Within r²SCAN, high-temperature tetragonal NbPO5 is found to have an E_form of -2.69 eV atom⁻¹.
W2Ru2CuAl3 (P4mm) was studied in LAK, where its electronic DOS in a window of about ±0.2 eV centered on the Fermi energy equals 0.638 states/eV per atom.
Cd2SiTe4 (I-42m) was studied in GAM, where its frequency of the lowest Γ-point optical mode (negative values denote imaginary frequencies) equals 39.78 cm^-1, its average ε_∞ equals 7.930, its static refractive index n(0) averaged over directions equals 2.816 and its refractive index difference n_e − n_o equals 0.031.
Within r²SCAN, ordered YSc0.5In0.5N2 (Pmmm) (at 2.5 gigapascals) is found to have a theoretical lowest direct band-gap energy E_dir of 1.134 eV.